Simulation summary

Within LDA, Co3Ga (Cmcm) is found to have a density of states within about 0.2 eV of the Fermi level of 1.098 states/eV per atom, a spin polarisation near the Fermi level of -64.63 % and a largest spin moment on one atom of 1.598 μB. CdCuZn<sub>2</sub>Se<sub>4</sub> (I-42m) was studied in AM05, where its density of states within about 0.2 eV of the Fermi level equals 0.588 states/eV per atom. Within r²SCAN, LaAuZn2Si (Imm2) (-2.4% uniaxial strain along [100]) is found to have a density of states within about 0.2 eV of the Fermi level of 0.333 states/eV per atom, an energy relative to the unstrained cell of 3.610 meV/atom and a uniaxial stress, positive in tension of -2.480 GPa. Cu<sub>5</sub>NiSn<sub>2</sub> (R3m) was studied in OFR2, where its density of states within about 0.2 eV of the Fermi level equals 0.312 states/eV per atom. Within OFR2, NbSn<sub>2</sub>SSe<sub>5</sub> (P3m1) (at a pressure of 3 GPa) is found to have a density of states within about 0.2 eV of the Fermi level of 0.264 states/eV per atom. NbPt2Ni (I4/mmm) was studied in HISS, where its density of states within about 0.2 eV of the Fermi level equals 0.309 states/eV per atom, its mean Fermi velocity equals 6.872 10⁵ m/s, its shear modulus (Hill average) equals 127.1 GPa, its Young's modulus (Hill average) equals 331.9 GPa, its elastic constant C11 equals 389.6 GPa and its elastic constant C12 equals 240.3 GPa. SrCoCuZn (R3m) (with the lattice vectors of SrPdCuZn) was studied in vdW-DF-cx, where its density of states within about 0.2 eV of the Fermi level equals 0.981 states/eV per atom, its mean Fermi velocity equals 2.401 10⁵ m/s, its spin polarisation near the Fermi level equals -40.03 % and its largest spin moment on one atom equals 0.668 μB. Within rMS-RPBEl, La<sub>4</sub>RhAg<sub>2</sub>In (R-3m) is found to have a density of states within about 0.2 eV of the Fermi level of 0.672 states/eV per atom. Within PBEsol, HfAu<sub>4</sub> (I4/m) (with the lattice vectors of TiAu<sub>4</sub>) is found to have a density of states within about 0.2 eV of the Fermi level of 0.255 states/eV per atom. Within LDA, AgMnS2 (P63/mmc) is found to have a density of states within about 0.2 eV of the Fermi level of 0.394 states/eV per atom, a spin polarisation near the Fermi level of -57.16 % and a largest spin moment on one atom of 1.944 μB. ZrSeTe (P21/m) (at 8 GPa) was studied in r²SCAN+D3(BJ), where its density of states within about 0.2 eV of the Fermi level equals 0.218 states/eV per atom. Within LDA, RuFeCoGa (F-43m) is found to have a density of states within about 0.2 eV of the Fermi level of 0.747 states/eV per atom, a mean Fermi velocity of 2.044 10⁵ m/s, a spin polarisation near the Fermi level of 47.59 % and a largest spin moment on one atom of 2.686 μB. Within HSEsol, Ca<sub>2</sub>HfNb<sub>3</sub>Ir<sub>4</sub> (C222) is found to have a density of states within about 0.2 eV of the Fermi level of 0.277 states/eV per atom. Cu ([001] axis strained uniaxially by +1.5%) was studied in PBEsol, where its density of states within about 0.2 eV of the Fermi level equals 0.299 states/eV per atom, its mean Fermi velocity equals 10.90 10⁵ m/s, its energy relative to the unstrained cell equals 0.729 meV/atom and its uniaxial stress, positive in tension equals 1.413 GPa. Ni<sub>2</sub>Ge (P4/nmm) ((001)-plane biaxial strain: +1%) was studied in PBEsol, where its density of states within about 0.2 eV of the Fermi level equals 0.280 states/eV per atom, its energy relative to the unstrained cell equals 2.025 meV/atom and its mean in-plane stress, positive in tension equals 2.687 GPa. Within r²SCAN, CaAuGa6 (P4/mmm) (at 15 GPa) is found to have a density of states within about 0.2 eV of the Fermi level of 0.167 states/eV per atom.